Calculated properties

1. SrMg2(AsO4)2 (space group P-1, #2): r2SCAN K/G 1.69, v_l 5.38 km/s, transverse sound velocity 3.09 km/s, average speed of sound 3.43 km/s, Debye characteristic temperature 437 K, κ_L,min 1.2 W/(m·K)
2. MgSc2SnO6 (space group R3, #146): r2SCAN K/G 2.05, v_l 7.72 km/s, transverse sound velocity 4.20 km/s, average speed of sound 4.68 km/s, Debye characteristic temperature 618 K, κ_L,min 1.8 W/(m·K)
3. Pt3InB (space group R-3m, #166): r2SCAN (remark: metallic, and in good metals electrons carry most of the heat) K/G 3.23, v_l 3.68 km/s, transverse sound velocity 1.72 km/s, average speed of sound 1.94 km/s, Debye characteristic temperature 229 K, κ_L,min 0.62 W/(m·K)
4. Ti4NbIr5 (space group P4/mmm, #123): r2SCAN (remark: metallic, and in good metals electrons carry most of the heat) K/G 2.61, v_l 5.25 km/s, transverse sound velocity 2.64 km/s, average speed of sound 2.96 km/s, Debye characteristic temperature 357 K, κ_L,min 0.96 W/(m·K)
5. Cr2O3 (space group R-3c): r2SCAN+U K/G 1.93, v_l 8.70 km/s, transverse sound velocity 4.81 km/s, average speed of sound 5.36 km/s, Debye characteristic temperature 748 K, κ_L,min 2.2 W/(m·K) [experimental value: longitudinal speed of sound 8.8 km/s (α-corundum structure, polycrystal), transverse speed of sound 4.98 km/s (α-corundum structure, polycrystal), Debye temperature 600 K (measured at about half the Debye temperature)]
6. NpFe2Si2 (space group I4/mmm, #139): r2SCAN (remark: metallic, and in good metals electrons carry most of the heat) K/G 1.65, v_l 4.77 km/s, transverse sound velocity 2.76 km/s, average speed of sound 3.06 km/s, Debye characteristic temperature 364 K, κ_L,min 0.91 W/(m·K)
7. CoRu3Al4 (space group I4/mmm, #139): r2SCAN (remark: metallic, and in good metals electrons carry most of the heat) K/G 1.62, v_l 6.85 km/s, transverse sound velocity 3.99 km/s, average speed of sound 4.43 km/s, Debye characteristic temperature 562 K, κ_L,min 1.5 W/(m·K)
8. SrZnAl (space group C2/m, #12): r2SCAN (remark: metallic, and in good metals electrons carry most of the heat) K/G 1.61, v_l 4.25 km/s, transverse sound velocity 2.48 km/s, average speed of sound 2.75 km/s, Debye characteristic temperature 282 K, κ_L,min 0.61 W/(m·K)
9. Li4CrPaO6 (space group C2, #5): r2SCAN+U K/G 2.11, v_l 5.31 km/s, transverse sound velocity 2.86 km/s, average speed of sound 3.19 km/s, Debye characteristic temperature 438 K, κ_L,min 1.3 W/(m·K)
10. Sr6Te5Se (space group C2/m): r2SCAN+rVV10 K/G 1.56, v_l 3.83 km/s, transverse sound velocity 2.25 km/s, average speed of sound 2.50 km/s, Debye characteristic temperature 225 K, κ_L,min 0.43 W/(m·K)
11. C2H3CuN4 (space group P21/c): r2SCAN+rVV10 K/G 2.81, v_l 4.50 km/s, transverse sound velocity 2.21 km/s, average speed of sound 2.48 km/s, Debye characteristic temperature 355 K, κ_L,min 1.1 W/(m·K)
12. neodymium(III) iodate (space group P21/c, #14): r2SCAN K/G 1.50, v_l 3.56 km/s, transverse sound velocity 2.12 km/s, average speed of sound 2.34 km/s, Debye characteristic temperature 280 K, κ_L,min 0.70 W/(m·K)
13. Ti2Nb2Ir (space group I4/mmm, #139): r2SCAN (remark: metallic, and in good metals electrons carry most of the heat) K/G 2.92, v_l 5.24 km/s, transverse sound velocity 2.54 km/s, average speed of sound 2.86 km/s, Debye characteristic temperature 335 K, κ_L,min 0.89 W/(m·K)
14. BaTi8O16 (space group P-1, #2): r2SCAN+U K/G 2.65, v_l 6.81 km/s, transverse sound velocity 3.41 km/s, average speed of sound 3.83 km/s, Debye characteristic temperature 494 K, κ_L,min 1.4 W/(m·K)
15. Ni6Ge2Sb (space group P-62m): r2SCAN (remark: metallic, and in good metals electrons carry most of the heat) K/G 3.00, v_l 5.17 km/s, transverse sound velocity 2.49 km/s, average speed of sound 2.79 km/s, Debye characteristic temperature 358 K, κ_L,min 1.0 W/(m·K)
16. BaSrF4 (space group R-3m): r2SCAN K/G 2.34, v_l 4.76 km/s, transverse sound velocity 2.48 km/s, average speed of sound 2.78 km/s, Debye characteristic temperature 316 K, κ_L,min 0.79 W/(m·K)
17. cadmium germanium nitride (space group I-42d, #122): r2SCAN K/G 2.21, v_l 6.22 km/s, transverse sound velocity 3.30 km/s, average speed of sound 3.69 km/s, Debye characteristic temperature 467 K, κ_L,min 1.3 W/(m·K)
18. Ca5GaGe2 (space group I4/mcm): r2SCAN (remark: metallic, and in good metals electrons carry most of the heat) K/G 1.46, v_l 4.85 km/s, transverse sound velocity 2.90 km/s, average speed of sound 3.21 km/s, Debye characteristic temperature 314 K, κ_L,min 0.64 W/(m·K)
19. RuIr5Ga6 (space group Immm, #71): r2SCAN (remark: metallic, and in good metals electrons carry most of the heat) K/G 2.56, v_l 5.00 km/s, transverse sound velocity 2.53 km/s, average speed of sound 2.84 km/s, Debye characteristic temperature 353 K, κ_L,min 0.98 W/(m·K)
20. SrCuGe (space group I41md): r2SCAN (remark: metallic, and in good metals electrons carry most of the heat) K/G 1.70, v_l 4.44 km/s, transverse sound velocity 2.55 km/s, average speed of sound 2.83 km/s, Debye characteristic temperature 297 K, κ_L,min 0.66 W/(m·K)
21. La4C2N5 (space group C2/m): r2SCAN (remark: metallic, and in good metals electrons carry most of the heat) K/G 1.99, v_l 5.94 km/s, transverse sound velocity 3.26 km/s, average speed of sound 3.63 km/s, Debye characteristic temperature 443 K, κ_L,min 1.2 W/(m·K)
22. C26H40O2 (space group P-1, #2): r2SCAN+rVV10 K/G 2.38, v_l 4.25 km/s, transverse sound velocity 2.21 km/s, average speed of sound 2.47 km/s, Debye characteristic temperature 371 K, κ_L,min 1.2 W/(m·K)
23. NASICON-type Na4Fe2(PO4)3: r2SCAN+U K/G 1.99, v_l 7.09 km/s, transverse sound velocity 3.89 km/s, average speed of sound 4.34 km/s, Debye characteristic temperature 570 K, κ_L,min 1.6 W/(m·K)
24. Ba2Pt6SiB (space group R-3m, #166): r2SCAN (remark: metallic, and in good metals electrons carry most of the heat) K/G 6.03, v_l 3.46 km/s, transverse sound velocity 1.27 km/s, average speed of sound 1.45 km/s, Debye characteristic temperature 161 K, κ_L,min 0.47 W/(m·K)